First-principles data

According to DFT-HSE06, La2Al3Th2Si3O5 (space group R-3m, No. 166) has a calculated bandgap energy of 0.00 eV.